Y8FeGa2 [C2/m], (110)-oriented surface, t_film = 14.3 Å | DFT-LDA | density of states N(E) averaged over approximately EF ± 0.2 eV 1.181 states/eV per atom
Zr3W3N4 [C2], (100) surface, 15.7 Å film | GGA-PBEsol | density of states N(E) averaged over approximately EF ± 0.2 eV 0.515 states/eV per atom